First-principles data

According to MACE-MPA-0 (machine-learned potential), a (001) slab of α-TeVO₄ (d_slab = 12.1 Å) has a surface energy of 0.42 J/m2.
At the mBEEF level, the (10-10) surface of BaIrO3 (space group P63mc) (19.8 Å film) (remark: doubtful: it includes the strain energy of another functional's geometry) shows a surface energy of 0.48 J/m2.
According to HSE, the (100) surface of Hf2ZrN (space group Cmmm) (7.2 Å film) (remark: doubtful: it includes the strain energy of another functional's geometry) has a surface energy of 1.90 J/m2.
According to GGA-PBEsol, a (110) slab of V₂In (space group I4/mmm) (d_slab = 11.2 Å) has a surface energy of 2.03 J/m2.
At the BEEF-vdW level, a (11-20) slab of In₄NP₃ (space group P3m1) (d_slab = 10.0 Å) (remark: doubtful: it includes the strain energy of another functional's geometry) shows a surface energy of 0.43 J/m2.
At the r²SCAN level, a (010) slab of La₃Pt₂Ge₄ (space group C2/m) (d_slab = 8.7 Å) shows a surface energy of 1.21 J/m2.
According to r²SCAN, the (10-11) surface of V4Pt (space group R-3m) (10.5 Å film) has a surface energy of 2.96 J/m2.
According to optB88-vdW, the (11-20) surface of ScHfN (space group P3m1) (8.0 Å film) (remark: doubtful: it includes the strain energy of another functional's geometry) has a surface energy of 2.01 J/m2.
According to N12, a (100) slab of LaPdAuGe₂ (space group P4/nmm) (d_slab = 6.6 Å) (remark: doubtful: it includes the strain energy of another functional's geometry) has a surface energy of 1.16 J/m2.
At the HSE level, a (100) slab of Zr₄PtGa (space group I422) (d_slab = 6.7 Å) (remark: doubtful: it includes the strain energy of another functional's geometry) shows a surface energy of 1.90 J/m2.
At the AM05 level, the (10-10) surface of PdNiSn2 (space group P-3m1) (13.9 Å film) (remark: doubtful: it includes the strain energy of another functional's geometry) shows a surface energy of 1.20 J/m2.
At the GGA-PBEsol level, a (010) slab of CoTi₂S₄ (space group C2/m) (d_slab = 6.6 Å) shows a surface energy of 1.02 J/m2.
According to HISS, a (010) slab of Pd₅CuGa₆ (space group Cmmm) (d_slab = 19.5 Å) (remark: doubtful: it includes the strain energy of another functional's geometry) has a surface energy of 0.96 J/m2.
At the SevenNet-l3i5 (machine-learned potential) level, the (100) surface of CoPd3Ni4 (space group I4/mmm) (3.7 Å film) shows a surface energy of 1.55 J/m2.
At the HISS+SOC level, a (001) slab of RhSnTe (space group P2₁/c) (d_slab = 12.0 Å) (remark: doubtful: it includes the strain energy of another functional's geometry) shows a surface energy of 0.89 J/m2.
According to PET-OMat-S (machine-learned potential), a (101) slab of Hf₃Ru₂Ir (space group P4/mmm) (d_slab = 9.2 Å) has a surface energy of 2.25 J/m2.
According to HSE, the (101) surface of Pd3Al (space group I4/mcm) (6.7 Å film) (remark: doubtful: it includes the strain energy of another functional's geometry) has a surface energy of 1.42 J/m2.
According to rev-vdW-DF2, the (101) surface of Y5Pd4In (space group P4/mmm) (13.7 Å film) (remark: doubtful: it includes the strain energy of another functional's geometry) has a surface energy of 1.56 J/m2.
At the GGA-PBEsol level, a (100) slab of Ti₄MoBi (space group C2/m) (d_slab = 14.3 Å) shows a surface energy of 2.22 J/m2.
At the HSE level, a (10-10) slab of Nb₂Co₃Sn (space group P6₃/mmc) (d_slab = 8.6 Å) (remark: doubtful: it includes the strain energy of another functional's geometry) shows a surface energy of 2.46 J/m2.
According to r²SCAN, a (100) slab of HoRh₂B₂C (space group I4/mmm) (d_slab = 3.7 Å) (remark: not the ground state) has a surface energy of 1.77 J/m2.
According to r²SCAN, a (110) slab of Zr₄TiN₅ (space group I4/m) (d_slab = 15.1 Å) has a surface energy of 2.33 J/m2.
According to r²SCAN, a (101) slab of epsilon-Ti₂N (space group P4₂/mnm) (d_slab = 5.1 Å) has a surface energy of 2.63 J/m2.
According to r²SCAN, a (11-20) slab of AgGaTe₂ (space group R3m) (d_slab = 11.1 Å) has a surface energy of 0.13 J/m2.
At the SevenNet-0 (machine-learned potential) level, the (010) surface of Hf6VZn5 (space group Cmmm) (13.9 Å film) shows a surface energy of 1.52 J/m2.
At the LDA level, a (001) slab of Ba₅Sb₄ (space group Cmce) (d_slab = 4.5 Å) (remark: doubtful: it includes the strain energy of another functional's geometry) shows a surface energy of 0.60 J/m2.
According to PET-OMat-S (machine-learned potential), a (010) slab of MoCoNi₂Si₅ (space group Imm2) (d_slab = 7.6 Å) has a surface energy of 1.53 J/m2.
According to SevenNet-l3i5 (machine-learned potential), the (010) surface of LaTaN2O (space group Pbcm) (11.2 Å film) has a surface energy of 1.18 J/m2.
According to GGA-PBEsol, a (110) slab of L21 GdCu₂In (d_slab = 9.3 Å) has a surface energy of 1.32 J/m2.
At the SevenNet-l3i5 (machine-learned potential) level, the (0001) surface of Pt2Te (space group P63/mmc) (17.4 Å film) shows a surface energy of 1.83 J/m2.
At the r²SCAN level, a (001) slab of V₃Mo₃Al (space group P-1) (d_slab = 11.4 Å) shows a surface energy of 2.60 J/m2.
According to r2SCAN+SOC, a (100) slab of Sr₂Pt₂Sn (space group C2/c) (d_slab = 9.8 Å) (remark: doubtful: it includes the strain energy of another functional's geometry) has a surface energy of 0.83 J/m2.